crystal  case  method  remark  result
bare TiN(100)  reaction [C4H7O]* + HfCl4 → Cl* + [C4H7O]HfCl3* at a full inhibitor layer of butanal (bound by butanal → C4H7O* + ½ H2; 5.6 per nm²), less one molecule per cell,, 1.78 nm² cell  r2SCAN+rVV10  not checked against measurements; in the adsorbed product the ligand only bridges to the surface  energy of the adsorbed products relative to the separated reactants -2.02 eV
I atom transfer from adsorbed NbI<sub>4</sub> to the Si-terminated NbSi<sub>2</sub>(10-12) surface, leaving NbI<sub>3</sub>*  -  RPBE//rev-vdW-DF2  this method puts whole depositions too far uphill; the surface itself rearranges  energy of reaction with all species adsorbed separately -0.63 eV
reaction Al(CH3CH(CH2)CH3)2(Cp)* → Al(CH3CH(CH2)CH3)2* + (Cp)* on Al-terminated θ-CuAl2(001)  -  r2SCAN+rVV10//rev-vdW-DF2  this method puts whole depositions too far uphill  energy of reaction with all species adsorbed separately -0.22 eV
C<sub>2</sub>H<sub>2</sub>* → 2 CH* on Ru(10-11)  -  rev-vdW-DF2  not checked against measurements  energy of reaction with all species adsorbed separately -1.20 eV
amorphous HfO2 with 6.7 OH per nm²  reaction Hf(NMe2)4 → HfC8H24N4(H)* (in which the surface's O-H bond parts, with what it took from the surface in brackets; Hf(NMe2)4 = tetrakis(dimethylamido)hafnium) at a full inhibitor layer of 1,3-dimethylimidazol-2-ylidene (bound by IMe + H* → C5H9N2*; 0.8 per nm²), 1.19 nm² cell  ωB97M-V//r2SCAN+rVV10  not checked against measurements; one patch of a glass that a learned potential made; other bonds change too  energy of the adsorbed products relative to the separated reactants -2.48 eV
the reaction CF2O* → CFO* + F* on Ir(111)  -  r2SCAN+rVV10//rev-vdW-DF2  not checked against measurements  energy of reaction with all species adsorbed separately -0.59 eV
hydroxylated monoclinic ZrO2(-111), with 4.5 bridging OH per nm²  reaction O-H* + Ru(tmm)(CO)3 → O-Ru(CO)3(tmm·H)* (Ru(tmm)(CO)3 = tricarbonyl(trimethylenemethane)ruthenium) at a full inhibitor layer of butanal (bound by butanal + H* → C4H9O*; 3.0 per nm²), less one molecule per cell,, 1.33 nm² cell  HSE06-D3(BJ)//r2SCAN+rVV10  not checked against measurements  energy of the adsorbed products relative to the separated reactants -0.55 eV
step in which adsorbed AlH<sub>2</sub> and adsorbed NiCl<sub>2</sub> react to give adsorbed AlH<sub>2</sub>Cl and adsorbed NiCl on Al/Ni-terminated NiAl(110)  -  RPBE//rev-vdW-DF2  this method puts whole depositions too far uphill  energy of reaction with all species adsorbed separately -0.43 eV
the reaction Si(CH3)2(OC(CH3)(CHC(CH3)(O)))* → acac* + Si(CH3)2* on Mo(110)  acac: acetylacetonate  optB88-vdW//rev-vdW-DF2  not checked against measurements  energy of reaction with all species adsorbed separately -0.24 eV
CHNH(ads) → CNH(ads) + H(ads) on tetragonal MoSi<sub>2</sub>(110) (Mo/Si termination)  -  optB88-vdW//rev-vdW-DF2  not checked against measurements  energy of reaction with all species adsorbed separately 0.91 eV
F atom transfer from adsorbed Al(CH<sub>3</sub>)F to the Al-terminated RuAl(100) surface, leaving Al(CH<sub>3</sub>)*  -  optB88-vdW//rev-vdW-DF2  this method puts whole depositions too far uphill  energy of reaction with all species adsorbed separately 0.69 eV
amorphous SiO<sub>2</sub> surface bearing 4.1 OH groups per nm²  reaction O-H* + AlMe2(OiPr) → O-AlMe2* + iPrOH (AlMe2(OiPr) = isopropoxodimethylaluminium) at a full inhibitor layer of bis(dimethylamino)dimethylsilane (bound by SiMe2(NMe2)2 + H* → SiC4H12N* + C2H7N; 2.1 per nm²), surface cell area 1.45 nm²  rev-vdW-DF2//r2SCAN+rVV10  not checked against measurements; one patch of a glass that a learned potential made; the slab has a lower form  energy of the adsorbed products relative to the separated reactants -1.02 eV; ΔE, separated reactants → separated products -0.20 eV